Computed values

At the DFT (PBE) level, GeSn2N4 [I-42d, tetragonal] (at 16 GPa) shows a volume change of -14.25 %.
According to DFT (PBEsol), ScAlO3 [R-3c, rhombohedral] (at 20 GPa) has a volume change of -8.024 %.
At the DFT (PBEsol) level, BaCuZrO4 [I4mm, tetragonal] (at 2 GPa) shows a volume change of -1.340 %.
At the DFT (PBE) level, SrHfCu2Sb4 [P4mm, tetragonal] (at 6 GPa) shows a volume change of -8.157 %.
According to DFT (PBEsol), TiSnSi2O8 [P3, trigonal] (at 3 GPa) has a volume change of -8.984 %.
According to DFT (r2SCAN), HfTiO4 [P-4m2, tetragonal] (at 12 GPa) has a volume change of -5.391 %.
According to DFT (PBEsol), RbLiMgF4 [P4/mmm, tetragonal] (at 4 GPa) has a volume change of -8.460 %.
At the DFT (PBEsol) level, CdHgSSe [R3m] (at 4 GPa) shows a volume change of -5.989 %.